Computed values

Compound	Symmetry	Case	Functional	Result
intermetallic Pd7Au	Fm-3m	-	r2SCAN meta-GGA	largest local moment 0.37 μ_B; magnetisation μ0M 0.21 T; absolute value of the spin polarization at EF 50 %; energy gain of the FM state over the most stable alternative spin configuration 7 meV per magnetic atom
intermetallic Dy3Ni3Cu	Cmcm	-	r2SCAN meta-GGA	B0 96 GPa
hafnium indium carbide Hf4In3C2	P-6m2	(0001) face	r2SCAN meta-GGA	workfunction 4.14 eV
Zn2GeSiAs4	I-4	-	r²SCAN+rVV10	B0 76 GPa
Cs7SbTe2	Cmc2_1	-	r²SCAN+rVV10	average volume per atom 55.0 A^3/atom
nickel chromium niobium oxide Ni8CrNb15O48	P1	-	r²SCAN+U	crystallographic density Dx 5.50 g/cm³; ΔE vs. competing phases 23 meV per atom
lanthanum aluminum nitride La2AlN3	C2/c	-	r2SCAN meta-GGA	crystallographic density Dx 6.26 g/cm³; ΔE vs. competing phases -19 meV per atom; cohesive energy 5.89 eV/atom
intermetallic Cs4PtSn9	Cmme	-	r²SCAN+rVV10	calculated Eg^dir 1.16 eV